DFT results

We ran DFT (PBE) on O2 Pb1 Zn1 (space group P4mm) (under an applied pressure of 3 GPa) and found that its calculated band gap is 1.44 eV.
We ran MACE-MPA-0 (machine-learned potential) on Rb2ClI (space group R-3m) and found that its volume is 43.7 Å³ per atom.
When lithium iodide (LiI) (space group Fm-3m) (under an applied pressure of 3 GPa) is calculated with HSE06@PBE, the calculated smallest direct gap is 5.778 eV. Experimentally, LiI (NaCl structure, Fm-3m) at ambient pressure has a band gap of 6.1 eV.
We ran rev-vdW-DF2 on Cd1 Hg1 Se2 (space group P3m1) (under an applied pressure of 1 GPa) and found that its volume is 29.6 Å³ per atom.
We ran HSE06@PBE on Be4I5Br3 (space group P1) and found that its calculated smallest direct gap is 5.406 eV.
We ran MACE-MPA-0 (machine-learned potential) on Cd2 Mg1 Te5 Zn2 (space group C2/m) and found that its lowest optical phonon at the zone centre (negative if imaginary) is -60.69 cm⁻¹.
We ran DFT (PBEsol) on Cd1 N2 Rb1 Y1 (space group P-4m2) and found that its volume is 22.7 Å³ per atom.
We ran SevenNet-0 (machine-learned potential) on Al2 Ga2 Lu1 O12 Sc3 (space group R3) (+2.4% [0001] uniaxial strain) and found that its lowest optical phonon at the zone centre (negative if imaginary) is 112.2 cm⁻¹.
We ran PBE+U on F4 Fe1 K1 Rb1 (space group P4/mmm) and found that its largest spin moment on one atom is 3.770 μB.
When mercury(I) oxide (Hg2O) (space group Pn-3m) (under an applied pressure of 1.5 GPa) is calculated with r2SCAN meta-GGA (remark: doubtful), the density of states within about 0.2 eV of the Fermi level is 0.233 states/eV per atom.
When Mg1 O3 Zn2 (space group Cc) is calculated with MACE-MPA-0 (machine-learned potential), the volume is 12.3 Å³ per atom.
When Hf2 O6 Pb1 Sr1 (space group Fm-3m) is calculated with SevenNet-l3i5+D3(BJ) (machine-learned potential), the lowest optical phonon at the zone centre (negative if imaginary) is -159.2 cm⁻¹.
We ran DFT (PBE) on In2PCl (space group R-3m) and found that its volume is 25.7 Å³ per atom.
When Mn5NiSnGe (space group Amm2) is calculated with MACE-MPA-0 (machine-learned potential), the volume is 13.3 Å³ per atom.
We ran vdW-DF-cx on InGaS2 (space group P-6m2) and found that its bulk modulus is 35 GPa.
We ran MACE-MPA-0 (machine-learned potential) on Ge3 Ni3 Ru1 Si1 (space group Pm) and found that its bulk modulus is 141 GPa.